| formula | symmetry | system | theory | AMSET-predicted Seebeck coefficient α at 300 K for 10¹⁹ cm⁻³ electron doping [μV/K] |
|---|---|---|---|---|
| beta-lead(II) oxide | Pbcm, #57 | temperature: 300, carriers: electrons, doping: 19 | AMSET in r²SCAN with spin-orbit coupling | -262 |